DFT results

V3Co4Ga (P4/mmm)
functional: r²SCAN
ratio of absorption cross-section to particle volume for a small sphere suspended in water at wavelengths of 400 to 700 nm: 7.4 μm²/μm³
ratio of absorption cross-section to particle volume for a small sphere suspended in water at wavelengths of 700 to 1350 nm: 2.7 μm²/μm³

triclinic C₂₀H₁₈CdN₈O₁₀ (P1̄, #2)
functional: r2SCAN+rVV10
E_hull: 275 meV per atom
cohesion energy: 4.96 eV atom⁻¹
density: 1.82 g cm⁻³

ThRu4Sb12 (Im-3)
functional: r²SCAN
electron occupation of the 6d subshell per thorium atom: 2.5
occupied Th 6d band centre relative to the VBM: -3.39 eV
electron occupation of the 5f subshell per thorium atom: 0.7
occupied Th 5f band centre relative to the VBM: -1.45 eV
electron occupation of the 4d subshell per ruthenium atom: 7.6
occupied Ru 4d band centre relative to the VBM: -2.35 eV

monoclinic praseodymium neodymium chloride (PrNdCl₃) (C2/m, #12)
functional: r2SCAN+rVV10
formation energy per atom: -2.23 eV atom⁻¹

monoclinic Ba-Pt-In compound BaPtIn (C2/m, #12)
functional: r²SCAN
remark: metallic, and in good metals electrons carry most of the heat
B/G ratio: 2.11
longitudinal sound velocity: 2.63 km/s
vt: 1.42 km/s
Debye velocity: 1.58 km/s
Debye temperature θD: 153 K
κ_min: 0.32 W m-1 K-1

monoclinic rubidium chromium plutonium selenide (Rb₃Cr₂PuSe₆) (C2/m, #12)
functional: r2SCAN+rVV10
me* (4° from [100]): 0.82 m_0
electron effective mass at 4° from the normal to the ab plane: 4.4 m_0
me*[010]: 4.6 m_0

tetragonal Ca-Mg-Au compound CaMg₃Au₄ (P4/mmm, #123)
functional: r²SCAN
electron occupation of the 5d subshell per gold atom: 9.8
centre of gravity of the occupied Au 5d states with respect to the Fermi energy: -4.89 eV

tetragonal Ti-Ni-Zn compound Ti₃Ni₂Zn (P4/mmm, #123)
functional: r²SCAN
distance between the nearest titanium and nickel atoms: 2.57 Å
distance between the nearest titanium and zinc atoms: 2.72 Å